Calculated properties

HSE06 run on InAl3P4 [R3m], neutral P vacancy (site 1 of 4), 32-atom cell finished: computed largest gap near E_F = 1.063 eV, computed E_gap (HOMO-LUMO) = 0.000 eV